Computed values

A (001) slab of OsSi2 (osmium disilicide) (Cmce, No. 64) (10.3 Å slab) was studied in HISS, where its theoretical band-gap energy equals 0.00 eV. As measured, bulk OsSi2 (β-FeSi2 type, orthorhombic, Cmce) has a band gap of 1.4 eV (300 K, indirect).

Within HSE06, a (110) slab of CdSiN2 (I-42d, No. 122) (13.5 Å slab) is found to have a theoretical band-gap energy of 2.69 eV.

Within MVS, a (100) slab of Ta4In (C2/m, No. 12) (6.8 Å slab) is found to have a theoretical band-gap energy of 0.00 eV.

CaBiSe2F (P4/nmm, No. 129) was studied in HSE06+D3(BJ), where its theoretical band-gap energy equals 1.14 eV.

Within HSEsol, Ta3W2Ru (P4/mmm) is found to have a theoretical band-gap energy of 0.00 eV.

The (110) surface of Pd8ZnIn2 (C2/m) (3.9 Å film) was studied in r²SCAN, where its theoretical band-gap energy equals 0.00 eV.

Within HSE06, a (001) slab of Sr8N4O (F-43m, No. 216) (16.2 Å slab) is found to have a theoretical band-gap energy of 0.00 eV.

A (001) slab of LaAs2 (lanthanum diarsenide) (P21/c, No. 14) (15.2 Å slab) was studied in r²SCAN, where its theoretical band-gap energy equals 0.36 eV.

Within PBEsol, the (100) surface of Zr2Ti2BiSb (I4mm) (7.9 Å film) is found to have a theoretical band-gap energy of 0.00 eV.

Within vdW-DF-C09, a (110) slab of RbKMnF6 (F-43m, No. 216) (8.8 Å slab) is found to have a theoretical band-gap energy of 2.08 eV.

A (101) slab of Ta4VMn5 (P4/mmm, No. 123) (8.8 Å slab) was studied in HSE06, where its theoretical band-gap energy equals 0.00 eV.

SrCaWO5 (P1, No. 1) was studied in r²SCAN, where its theoretical band-gap energy equals 3.94 eV.

Within HSE06, a (100) slab of Co2NiAg (I4/mmm, No. 139) (5.4 Å slab) is found to have a theoretical band-gap energy of 0.00 eV.

A (110) slab of TaPtZn2 (P4mm, No. 99) (8.0 Å slab) was studied in HSE06, where its theoretical band-gap energy equals 0.00 eV.

A (110) slab of MgZr2Ir3 (P4/mmm, No. 123) (9.3 Å slab) was studied in rMS-RPBEl, where its theoretical band-gap energy equals 0.00 eV.

Cs2CuMnCl6 (I4/mmm, No. 139) was studied in TM, where its theoretical band-gap energy equals 0.00 eV.